Within r²SCAN+rVV10, monoclinic BaAu2SnBi intermetallic (P21/m) is found to have a states at the Fermi level per eV per atom of its element (Ba 5d) of 0.35, a states at the Fermi level per eV per atom of its element (Au 5d) of 0.090, a states at the Fermi level per eV per atom of its element (Sn 5s) of 0.050, a states at the Fermi level per eV per atom of its element (Sn 5p) of 0.47, a states at the Fermi level per eV per atom of its element (Bi 6s) of 0.019 and a states at the Fermi level per eV per atom of its element (Bi 6p) of 0.41.

orthorhombic Zr2ZnGa2 intermetallic (Fdd2) was studied in r²SCAN, where its mean Bader basin volume (Zr) equals 16.2 Å³, its mean Bader basin volume (Zn) equals 17.2 Å³ and its mean Bader basin volume (Ga) equals 19.8 Å³.

Within r²SCAN, 6-manganese tetraphosphide is found to have an electron mass (at 5° from the normal to the bc plane) of 1.5 m_e, an electron mass (at 16° from [11−1]) of 3.5 m_e and an electron mass (at 27° from [111]) of 5.1 m_e.

Within r²SCAN, hexagonal lanthanum rhodium aluminum silicide La3RhAl3Si2 (P-62m) is found to have a states at the Fermi level per eV per atom of its element (La 5d) of 0.52, a states at the Fermi level per eV per atom of its element (La 4f) of 0.046, a states at the Fermi level per eV per atom of its element (Rh 4d) of 0.28, a states at the Fermi level per eV per atom of its element (Al 3p) of 0.20 and a states at the Fermi level per eV per atom of its element (Si 3p) of 0.081.

orthorhombic Ti6C4As (Cmcm) was studied in r²SCAN, where its unscreened plasma energy of free electrons equals 2.42 eV, its least unscreened plasma energy over polarisations equals 1.63 eV, its lowest plasmon equals 21.23 eV, its sunlight absorbed by an opaque piece equals 49 %, its daylight through a 10 nm film equals 25 % and its width of hyperbolic range equals 0.00 eV.

Na4P4O8N4H4·2H2O (C2/c) was studied in r²SCAN, where its electrons per atom (filled shells, H 1s) equals 0.4 and its band centre from the valence band top (filled shells, H 1s) equals -6.92 eV.

Within r²SCAN, monoclinic CsLaN4H8 (Cc) is found to have a mean Bader charge (Cs) of 0.83 e, a mean Bader charge (La) of 2.14 e, a mean Bader charge (N) of -1.37 e and a mean Bader charge (H) of 0.31 e.

Within r²SCAN, cubic VOs intermetallic (Pm-3m) is found to have a site moments (V) of 0.82 μB and a site moments (Os) of -0.15 μB.

tetragonal LaTiPt2Al intermetallic (I-4m2) was studied in r²SCAN, where its states at the Fermi level equals 0.94 per eV per atom.

orthorhombic sodium gold thorium telluride NaAuThTe3 (Cmcm) was studied in r²SCAN+rVV10, where its mean electron mass equals 0.77 electron masses.

monoclinic ordered Ag2Ga2.5Al0.5 (P2/m) was studied in r²SCAN, where its permittivity at 633 nm (ε1) equals -26 and its permittivity at 633 nm (ε2) equals 23.

orthorhombic Ca3Au2Ga9 intermetallic (Immm) was studied in r²SCAN, where its states at Fermi level with spin-orbit coupling equals 0.24 per eV per atom.

RbAuUSe2S (C2/m) was studied in HSE, where its calculated band gap equals 2.03 eV.

trigonal manganese platinum rhodium oxide MnPtRhO6 (P-31c) was studied in r²SCAN, where its calculated whole band gap of the insulating spin equals 0.73 eV.

Within r²SCAN, rhombohedral Zn2Cd2KAs2P (R-3m) is found to have an energy above hull of 25 meV/atom, a cohesive energy of 2.24 eV/atom and a density of 5.03 g/cm³.

tetragonal Rh2TiGa intermetallic (I4/mmm) was studied in r²SCAN, where its mean Bader charge (Rh) equals -0.94 e, its mean Bader charge (Ti) equals 1.53 e and its mean Bader charge (Ga) equals 0.35 e.